Simulation summary

| formula | symmetry | case | method | remark | result |
|---|---|---|---|---|---|
| alpha-quartz silicon dioxide | - | Au interstitial, net magnetization 1 μB (q = 0), 0 μB (q = -1), metastable geometry for q = -1 | r2SCAN | one charge is never the lowest (negative U); such values missed their lab check | structural relaxation energy of the q = 0 state from the atomic positions of the q = -1 state 1.15 eV; Huang–Rhys factor on the q = 0 potential energy surface, starting from the q = -1 structure 28; effective phonon energy at charge 0, 0/-1 configuration coordinate 32 meV; structural relaxation energy of the q = -1 state from the atomic positions of the q = 0 state 1.27 eV; Huang–Rhys factor on the q = -1 potential energy surface, starting from the q = 0 structure 29; effective phonon energy at charge -1, 0/-1 configuration coordinate 35 meV |
| gallium(III) nitride | - | complex formed by As on the N site and a Ga vacancy, total magnetic moment 1 μB for q = 0 and 0 μB for q = -1 | r2SCAN | the same atoms are lower as another defect; it has rearranged away from the named sites; one charge is never the lowest (negative U); such values missed their lab check | structural relaxation energy of the q = 0 state from the atomic positions of the q = -1 state 1.40 eV |
| wurtzite AlN | P63mc | Si on N's site, net spin 3 μB at charge +2 and 2 μB at charge +1 | r2SCAN | the spin is unsure; such values missed their lab check | structural relaxation energy of the q = +2 state from the atomic positions of the q = +1 state 0.67 eV; Huang–Rhys factor on the q = +2 potential energy surface, starting from the q = +1 structure 13; effective phonon energy at charge +2, +2/+1 configuration coordinate 42 meV; structural relaxation energy of the q = +1 state from the atomic positions of the q = +2 state 0.72 eV; Huang–Rhys factor on the q = +1 potential energy surface, starting from the q = +2 structure 14; effective phonon energy at charge +1, +2/+1 configuration coordinate 42 meV |
| monoclinic HfO2 | P21/c | interstitial Co, net spin 1 μB at charge 0 and 0 μB at charge -1 | HSE06 | a lower electronic state was found; such values missed their lab check | structural relaxation energy of the q = 0 state from the atomic positions of the q = -1 state 0.95 eV; Huang–Rhys factor on the q = 0 potential energy surface, starting from the q = -1 structure 28; effective phonon energy at charge 0, 0/-1 configuration coordinate 27 meV; structural relaxation energy of the q = -1 state from the atomic positions of the q = 0 state 0.96 eV; Huang–Rhys factor on the q = -1 potential energy surface, starting from the q = 0 structure 27; effective phonon energy at charge -1, 0/-1 configuration coordinate 28 meV |
| β-trisilicon tetranitride | - | P on the N site, N site with 3 Si ligands, mean bond length 1.74 Å, net spin moment 1 μB when the charge is -1 and 0 μB when it is -2, metastable geometry at charge -2 | HSE06 | one charge is never the lowest (negative U); such values missed their lab check | structural relaxation energy of the q = -1 state from the atomic positions of the q = -2 state 1.90 eV; Huang–Rhys factor on the q = -1 potential energy surface, starting from the q = -2 structure 39; effective phonon energy at charge -1, -1/-2 configuration coordinate 45 meV; structural relaxation energy of the q = -2 state from the atomic positions of the q = -1 state 1.42 eV; Huang–Rhys factor on the q = -2 potential energy surface, starting from the q = -1 structure 26; effective phonon energy at charge -2, -1/-2 configuration coordinate 50 meV |
| indium gallium zinc oxide | #10 | W on the Ga site, no cation disorder, net spin moment per supercell 0 μB in charge state +3 and 1 μB in charge state +2 | DD-r2SCAN | such values missed their lab check | structural relaxation energy of the q = +3 state from the atomic positions of the q = +2 state 1.13 eV; Huang–Rhys factor on the q = +3 potential energy surface, starting from the q = +2 structure 28; effective phonon energy at charge +3, +3/+2 configuration coordinate 36 meV; structural relaxation energy of the q = +2 state from the atomic positions of the q = +3 state 1.15 eV; Huang–Rhys factor on the q = +2 potential energy surface, starting from the q = +3 structure 29; effective phonon energy at charge +2, +3/+2 configuration coordinate 35 meV |
| elemental silicon | - | H interstitial, total magnetic moment 0 μB for q = +1 and 1 μB for q = 0 | r2SCAN | one charge is never the lowest (negative U); such values missed their lab check | structural relaxation energy of the q = +1 state from the atomic positions of the q = 0 state 0.04 eV; Huang–Rhys factor on the q = +1 potential energy surface, starting from the q = 0 structure 1.0; effective phonon energy at charge +1, +1/0 configuration coordinate 36 meV; structural relaxation energy of the q = 0 state from the atomic positions of the q = +1 state 0.03 eV; Huang–Rhys factor on the q = 0 potential energy surface, starting from the q = +1 structure 0.97; effective phonon energy at charge 0, +1/0 configuration coordinate 34 meV |
| α-aluminium oxide | - | Ir on the Al site, total magnetic moment 1 μB for q = -1 and 2 μB for q = -2 | DD-r2SCAN | one charge is never the lowest (negative U); the spin is unsure; such values missed their lab check | structural relaxation energy of the q = -1 state from the atomic positions of the q = -2 state 1.95 eV; Huang–Rhys factor on the q = -1 potential energy surface, starting from the q = -2 structure 41; effective phonon energy at charge -1, -1/-2 configuration coordinate 42 meV; structural relaxation energy of the q = -2 state from the atomic positions of the q = -1 state 1.95 eV; Huang–Rhys factor on the q = -2 potential energy surface, starting from the q = -1 structure 46; effective phonon energy at charge -2, -1/-2 configuration coordinate 36 meV |
| 4H-carborundum | - | complex formed by a Si vacancy and a Si vacancy, Si(h)–Si(h) pair, M = 6 μB (q = -2), M = 5 μB (q = -3), metastable at q = -2 | r2SCAN | the same atoms are lower as another defect; the spin is unsure; the pair isn't bound at some charges; such values missed their lab check | structural relaxation energy of the q = -2 state from the atomic positions of the q = -3 state 0.21 eV; Huang–Rhys factor on the q = -2 potential energy surface, starting from the q = -3 structure 3.2; effective phonon energy at charge -2, -2/-3 configuration coordinate 50 meV; structural relaxation energy of the q = -3 state from the atomic positions of the q = -2 state 0.22 eV; Huang–Rhys factor on the q = -3 potential energy surface, starting from the q = -2 structure 3.2; effective phonon energy at charge -3, -2/-3 configuration coordinate 51 meV |
| β-Ga2O3 | C2/m | N on O's site, on the O site with 3 Ga neighbours at a mean 1.91 Å, net spin 1 μB at charge +2 and 0 μB at charge +1, in a metastable form at charge +1 | r2SCAN | from an extrapolated curve; such values missed their lab check | structural relaxation energy of the q = +2 state from the atomic positions of the q = +1 state 1.68 eV; Huang–Rhys factor on the q = +2 potential energy surface, starting from the q = +1 structure 53 |